Computed values

Mn5SiO12 (Cmmm) by r2SCAN+U => spin-spiral stabilization energy relative to the most stable collinear configuration 1.5 meV per magnetic atom, spin-spiral twist rate q 259 ° per nm, spin-spiral wavelength λ 14 Å, deviation from collinearity of the nearest mutually rotated spins in the spin spiral 74 deg
hexagonal Fe<sub>3</sub>In<sub>5</sub>O<sub>12</sub> (P-6m2) by r2SCAN => spin-spiral stabilization energy relative to the most stable collinear configuration 7.4 meV per magnetic atom, spin-spiral twist rate q 712 ° per nm, spin-spiral wavelength λ 5 Å, deviation from collinearity of the nearest mutually rotated spins in the spin spiral 60 deg
Fe2MoO6 (P21/c) by r2SCAN+U => spin-spiral stabilization energy relative to the most stable collinear configuration 1.0 meV per magnetic atom
trigonal NiIn<sub>2</sub>Te<sub>4</sub> (P-3m1) by r2SCAN+rVV10 => spin-spiral stabilization energy relative to the most stable collinear configuration 1.2 meV per magnetic atom, spin-spiral twist rate q 570 ° per nm, spin-spiral wavelength λ 6 Å, deviation from collinearity of the nearest mutually rotated spins in the spin spiral 60 deg